At the r2SCAN meta-GGA level, Y₃PSbAs (space group Pmmn) (2 + 2 superlattice) shows an avg. distance from As to its 6 NNs of 2.917 angstrom.